Relaxed structures from a DFT study of AlH(N(CH3)2) adsorbed on Al-terminated D023-ZrAl3(110)

They can include metastable forms and reference structures, such as a clean host or a free molecule. Learned potentials proposed many of the starting structures, and made any amorphous part.

A slab (Al67C2H7NZr18), relaxed in rev-vdW-DF2 with the first 48 atoms held:
95
Lattice="12.1265 0 0 -0.2084 12.1247 0 0 0 25" pbc="T T F"
Al 6.063 0 6
Al 0.993 1.01 6
Al 8.05 2.021 6
Al 2.979 3.031 6
Al 10.036 4.042 6
Al 4.966 5.052 6
Al -0.104 6.062 6
Al 6.952 7.073 6
Al 1.882 8.083 6
Al 8.938 9.094 6
Al 3.869 10.104 6
Al 10.925 11.114 6
Al 3.529 0.505 7.417
Zr 10.662 1.439 7.417
Zr 5.437 2.602 7.417
Al 0.444 3.537 7.417
Al 7.502 4.546 7.417
Zr 2.508 5.481 7.417
Zr 9.41 6.644 7.417
Al 4.416 7.579 7.417
Al 11.474 8.588 7.417
Zr 6.481 9.523 7.417
Zr 1.256 10.685 7.417
Al 8.389 11.62 7.417
Al 6.063 0 8.834
Al 0.993 1.01 8.834
Al 8.05 2.021 8.834
Al 2.979 3.031 8.834
Al 10.036 4.042 8.834
Al 4.966 5.052 8.834
Al -0.104 6.062 8.834
Al 6.952 7.073 8.834
Al 1.882 8.083 8.834
Al 8.938 9.094 8.834
Al 3.869 10.104 8.834
Al 10.925 11.114 8.834
Zr 3.451 0.581 10.25
Al 10.584 1.516 10.25
Al 5.515 2.525 10.25
Zr 0.522 3.46 10.25
Zr 7.423 4.623 10.25
Al 2.43 5.558 10.25
Al 9.488 6.567 10.25
Zr 4.495 7.502 10.25
Zr 11.396 8.665 10.25
Al 6.403 9.599 10.25
Al 1.334 10.608 10.25
Zr 8.467 11.543 10.25
Al 8.049 2.017 11.584
Al 10.037 4.044 11.58
Al 12.021 6.052 11.638
Al 1.876 8.083 11.568
Al 3.869 10.106 11.584
Al 5.853 12.122 11.584
Al 1.005 1.027 11.723
Al 2.96 3.021 11.723
Al 4.975 5.065 11.716
Al 6.94 7.063 11.714
Al 8.964 9.111 11.743
Al 10.913 11.102 11.719
Zr 9.419 6.608 13.044
Zr 1.267 10.686 13.047
Zr 10.65 1.438 13.059
Zr 5.435 2.59 13.05
Zr 2.507 5.501 13.056
Zr 6.488 9.519 13.065
Al 11.457 8.609 13.317
Al 3.459 0.575 13.423
Al 0.47 3.529 13.419
Al 7.404 4.603 13.361
Al 4.484 7.524 13.382
Al 8.459 11.55 13.412
Al 8.033 2.007 14.238
Al 9.976 3.985 14.213
Al 1.942 8.11 14.203
Al 3.878 10.116 14.236
Al 5.854 12.121 14.238
Al -0.012 6.128 14.429
Al 0.993 1.033 14.548
Al 2.951 3.036 14.546
Al 4.968 5.065 14.544
Al 6.924 7.088 14.542
Al 8.955 9.071 14.596
Al 10.918 11.067 14.552
Al 9.642 6.329 15.832
N 11.562 6.3 16.343
H 11.742 8.418 16.443
H 11.584 4.195 16.679
C -0.115 7.527 17.03
C 11.914 5.126 17.17
H 8.825 6.068 17.196
H 0.983 7.522 17.17
H 0.882 5.066 17.31
H 11.539 7.605 18.026
H 11.429 5.188 18.159

A slab (Al67C2H7NZr18), relaxed in rev-vdW-DF2 with the first 48 atoms held:
95
Lattice="12.1265 0 0 -0.2084 12.1247 0 0 0 25" pbc="T T F"
Al 6.063 0 6
Al 0.993 1.01 6
Al 8.05 2.021 6
Al 2.979 3.031 6
Al 10.036 4.042 6
Al 4.966 5.052 6
Al -0.104 6.062 6
Al 6.952 7.073 6
Al 1.882 8.083 6
Al 8.938 9.094 6
Al 3.869 10.104 6
Al 10.925 11.114 6
Al 3.529 0.505 7.417
Zr 10.662 1.439 7.417
Zr 5.437 2.602 7.417
Al 0.444 3.537 7.417
Al 7.502 4.546 7.417
Zr 2.508 5.481 7.417
Zr 9.41 6.644 7.417
Al 4.416 7.579 7.417
Al 11.474 8.588 7.417
Zr 6.481 9.523 7.417
Zr 1.256 10.685 7.417
Al 8.389 11.62 7.417
Al 6.063 0 8.834
Al 0.993 1.01 8.834
Al 8.05 2.021 8.834
Al 2.979 3.031 8.834
Al 10.036 4.042 8.834
Al 4.966 5.052 8.834
Al -0.104 6.062 8.834
Al 6.952 7.073 8.834
Al 1.882 8.083 8.834
Al 8.938 9.094 8.834
Al 3.869 10.104 8.834
Al 10.925 11.114 8.834
Zr 3.451 0.581 10.25
Al 10.584 1.516 10.25
Al 5.515 2.525 10.25
Zr 0.522 3.46 10.25
Zr 7.423 4.623 10.25
Al 2.43 5.558 10.25
Al 9.488 6.567 10.25
Zr 4.495 7.502 10.25
Zr 11.396 8.665 10.25
Al 6.403 9.599 10.25
Al 1.334 10.608 10.25
Zr 8.467 11.543 10.25
Al 8.046 2.031 11.584
Al 10.048 4.043 11.568
Al 12.016 6.059 11.601
Al 1.884 8.076 11.585
Al 3.873 10.103 11.587
Al 5.853 12.123 11.59
Al 1.012 1.03 11.721
Al 2.963 3.018 11.725
Al 4.97 5.063 11.716
Al 6.931 7.056 11.732
Al 8.95 9.106 11.721
Al 10.925 11.116 11.693
Zr 10.65 1.457 13.046
Zr 5.436 2.586 13.046
Zr 9.414 6.624 13.049
Zr 1.276 10.677 13.042
Zr 2.489 5.488 13.061
Zr 6.488 9.524 13.073
Al 7.42 4.587 13.338
Al 3.467 0.565 13.407
Al 0.49 3.488 13.427
Al 4.451 7.526 13.373
Al 11.388 8.678 13.352
Al 8.466 11.546 13.467
Al 8.036 2.011 14.235
Al 10.011 4.01 14.212
Al 1.871 8.089 14.237
Al 3.879 10.104 14.242
Al 5.856 12.12 14.243
Al 12.018 6.091 14.258
Al 1.011 1.024 14.543
Al 2.964 3.018 14.548
Al 4.975 5.063 14.534
Al 6.879 7.064 14.521
Al 10.958 11.147 14.478
Al 8.944 9.11 14.695
Al 9.304 6.574 15.866
H 11.438 8.617 16.435
N 9.321 8.447 16.553
H 7.271 8.443 17.125
C 10.622 8.817 17.146
H 9.269 5.627 17.165
H 10.648 9.892 17.404
C 8.253 8.719 17.539
H 8.226 9.793 17.794
H 10.804 8.238 18.069
H 8.421 8.139 18.462
